Simulation summary

monoclinic La$_6$RuAu$_2$ [No. 14] was studied in r2SCAN meta-GGA, where its Au 5d orbital occupancy per atom equals 9.5 and its centre of gravity of the occupied Au 5d states with respect to the Fermi energy equals -5.05 eV. LiP5 [Pna21] was studied in r2SCAN meta-GGA, where its P 3p orbital occupancy per atom equals 3.4 and its normalized first moment of the occupied P 3p projected density of states about the VBM equals -3.73 eV. Within r2SCAN+rVV10, monoclinic Rh$_2$SeSBr$_2$ [No. 8] is found to have a Rh 4d orbital occupancy per atom of 7.9, a normalized first moment of the occupied Rh 4d projected density of states about the VBM of -2.48 eV, a Se 4p orbital occupancy per atom of 4.1, a normalized first moment of the occupied Se 4p projected density of states about the VBM of -3.54 eV, a S 3p orbital occupancy per atom of 4.2 and a normalized first moment of the occupied S 3p projected density of states about the VBM of -3.73 eV. Within r2SCAN meta-GGA, tetragonal IrIn$_3$ [No. 136] is found to have an Ir 5d orbital occupancy per atom of 8.1, a centre of gravity of the occupied Ir 5d states with respect to the Fermi energy of -3.37 eV, an In 5s orbital occupancy per atom of 1.1, a centre of gravity of the occupied In 5s states with respect to the Fermi energy of -6.23 eV, an In 5p orbital occupancy per atom of 1.9 and a centre of gravity of the occupied In 5p states with respect to the Fermi energy of -4.03 eV. Within r2SCAN meta-GGA, tetragonal YCoGa$_6$ [No. 123] is found to have an Y 4d orbital occupancy per atom of 2.0, a centre of gravity of the occupied Y 4d states with respect to the Fermi energy of -2.67 eV, a Co 3d orbital occupancy per atom of 8.1, a centre of gravity of the occupied Co 3d states with respect to the Fermi energy of -1.47 eV, a Ga 4s orbital occupancy per atom of 1.0 and a centre of gravity of the occupied Ga 4s states with respect to the Fermi energy of -6.96 eV. CsCl-type LiPd was studied in r2SCAN meta-GGA, where its Pd 4d orbital occupancy per atom equals 9.6 and its centre of gravity of the occupied Pd 4d states with respect to the Fermi energy equals -2.24 eV. rhombohedral potassium hexafluoroiridate(V) (KIrF$_6$) [No. 148] was studied in r2SCAN meta-GGA, where its K 3p orbital occupancy per atom equals 6.0, its normalized first moment of the occupied K 3p projected density of states about the VBM equals -11.36 eV, its Ir 5d orbital occupancy per atom equals 6.0, its normalized first moment of the occupied Ir 5d projected density of states about the VBM equals -4.80 eV, its F 2p orbital occupancy per atom equals 5.5 and its normalized first moment of the occupied F 2p projected density of states about the VBM equals -4.23 eV. Within r2SCAN+U+rVV10, monoclinic Fr$_2$Mn$_3$Cl$_8$ [No. 12] is found to have a Mn 3d orbital occupancy per atom of 5.2, a normalized first moment of the occupied Mn 3d projected density of states about the VBM of -2.84 eV, a Cl 3p orbital occupancy per atom of 5.7 and a normalized first moment of the occupied Cl 3p projected density of states about the VBM of -2.37 eV. Within r2SCAN meta-GGA, triclinic SrZnSn(PO$_4$)$_2$ [No. 2] is found to have a P 3p orbital occupancy per atom of 1.0, a normalized first moment of the occupied P 3p projected density of states about the VBM of -5.68 eV, an O 2p orbital occupancy per atom of 5.1 and a normalized first moment of the occupied O 2p projected density of states about the VBM of -3.52 eV. Within r2SCAN meta-GGA, trigonal Ba$_2$CaO$_3$ [No. 164] is found to have a Ba 5p orbital occupancy per atom of 5.9, a normalized first moment of the occupied Ba 5p projected density of states about the VBM of -10.81 eV, an O 2p orbital occupancy per atom of 5.4 and a normalized first moment of the occupied O 2p projected density of states about the VBM of -0.86 eV. monoclinic MgZn$_4$Co$_6$O$_{16}$ [No. 8] was studied in r2SCAN+U, where its Zn 3d orbital occupancy per atom equals 9.9, its normalized first moment of the occupied Zn 3d projected density of states about the VBM equals -4.86 eV, its Co 3d orbital occupancy per atom equals 7.0, its normalized first moment of the occupied Co 3d projected density of states about the VBM equals -3.16 eV, its O 2p orbital occupancy per atom equals 5.0 and its normalized first moment of the occupied O 2p projected density of states about the VBM equals -3.45 eV. Within r2SCAN meta-GGA, Ta3NbMo8 [Immm] is found to have a Ta 5d orbital occupancy per atom of 3.9, a centre of gravity of the occupied Ta 5d states with respect to the Fermi energy of -2.41 eV, a Nb 4d orbital occupancy per atom of 4.1, a centre of gravity of the occupied Nb 4d states with respect to the Fermi energy of -2.39 eV, a Mo 4d orbital occupancy per atom of 5.2 and a centre of gravity of the occupied Mo 4d states with respect to the Fermi energy of -2.46 eV. Within r2SCAN meta-GGA, triclinic GaPO$_3$Se [No. 1] is found to have an O 2p orbital occupancy per atom of 4.9, a normalized first moment of the occupied O 2p projected density of states about the VBM of -4.12 eV, a Se 4p orbital occupancy per atom of 4.4 and a normalized first moment of the occupied Se 4p projected density of states about the VBM of -1.46 eV. hexagonal SrAg$_2$Al [No. 194] was studied in r2SCAN meta-GGA, where its Ag 4d orbital occupancy per atom equals 9.8, its centre of gravity of the occupied Ag 4d states with respect to the Fermi energy equals -5.30 eV, its Al 3p orbital occupancy per atom equals 3.0 and its centre of gravity of the occupied Al 3p states with respect to the Fermi energy equals -2.19 eV. Within r2SCAN meta-GGA, trigonal HfRh$_3$Zn$_2$ [No. 164] is found to have a Hf 5d orbital occupancy per atom of 2.9, a centre of gravity of the occupied Hf 5d states with respect to the Fermi energy of -3.32 eV, a Rh 4d orbital occupancy per atom of 8.6, a centre of gravity of the occupied Rh 4d states with respect to the Fermi energy of -2.52 eV, a Zn 3d orbital occupancy per atom of 10 and a centre of gravity of the occupied Zn 3d states with respect to the Fermi energy of -7.00 eV. Within r2SCAN meta-GGA, trigonal VRuGe [No. 164] is found to have a Ge 4p orbital occupancy per atom of 2.9 and a centre of gravity of the occupied Ge 4p states with respect to the Fermi energy of -4.57 eV. LaAl [Cmcm] was studied in r2SCAN meta-GGA, where its La 5d orbital occupancy per atom equals 2.3, its centre of gravity of the occupied La 5d states with respect to the Fermi energy equals -1.65 eV, its La 4f orbital occupancy per atom equals 0.1, its centre of gravity of the occupied La 4f states with respect to the Fermi energy equals -1.12 eV, its Al 3p orbital occupancy per atom equals 2.1 and its centre of gravity of the occupied Al 3p states with respect to the Fermi energy equals -2.07 eV. Within r2SCAN+U, monoclinic Co$_2$Mn$_3$Cr$_3$O$_{16}$ [No. 8] is found to have an O 2p orbital occupancy per atom of 4.8 and a centre of gravity of the occupied O 2p states with respect to the Fermi energy of -3.48 eV. tetragonal Cs$_4$AmO$_5$ [No. 79] was studied in r2SCAN meta-GGA, where its Cs 5p orbital occupancy per atom equals 5.9, its normalized first moment of the occupied Cs 5p projected density of states about the VBM equals -8.23 eV, its Am 6d orbital occupancy per atom equals 1.7, its normalized first moment of the occupied Am 6d projected density of states about the VBM equals -3.08 eV, its Am 5f orbital occupancy per atom equals 5.8 and its normalized first moment of the occupied Am 5f projected density of states about the VBM equals -1.90 eV. monoclinic CrTeSe [No. 11] was studied in r2SCAN+rVV10, where its Se 4p orbital occupancy per atom equals 4.5 and its centre of gravity of the occupied Se 4p states with respect to the Fermi energy equals -2.92 eV. CH4AgClN2S [Pbca] was studied in r2SCAN+rVV10, where its H 1s orbital occupancy per atom equals 0.5, its normalized first moment of the occupied H 1s projected density of states about the VBM equals -8.79 eV, its S 3p orbital occupancy per atom equals 4.4, its normalized first moment of the occupied S 3p projected density of states about the VBM equals -3.15 eV, its Cl 3p orbital occupancy per atom equals 5.7 and its normalized first moment of the occupied Cl 3p projected density of states about the VBM equals -2.26 eV. Within r2SCAN meta-GGA, orthorhombic YVRh$_2$Sb$_2$ [No. 31] is found to have an Y 4d orbital occupancy per atom of 2.2, a normalized first moment of the occupied Y 4d projected density of states about the VBM of -2.31 eV, a V 3d orbital occupancy per atom of 3.8, a normalized first moment of the occupied V 3d projected density of states about the VBM of -1.76 eV, a Rh 4d orbital occupancy per atom of 8.4 and a normalized first moment of the occupied Rh 4d projected density of states about the VBM of -2.80 eV. BiMg2O2(PO4) [Pnma] was studied in r2SCAN meta-GGA, where its O 2p orbital occupancy per atom equals 5.2 and its normalized first moment of the occupied O 2p projected density of states about the VBM equals -2.52 eV. Within r2SCAN+rVV10, orthorhombic Li$_4$Ba$_3$Bi$_4$ [No. 71] is found to have a Ba 5p orbital occupancy per atom of 6.0, a centre of gravity of the occupied Ba 5p states with respect to the Fermi energy of -13.68 eV, a Bi 6s orbital occupancy per atom of 1.8, a centre of gravity of the occupied Bi 6s states with respect to the Fermi energy of -10.05 eV, a Bi 6p orbital occupancy per atom of 4.6 and a centre of gravity of the occupied Bi 6p states with respect to the Fermi energy of -1.57 eV.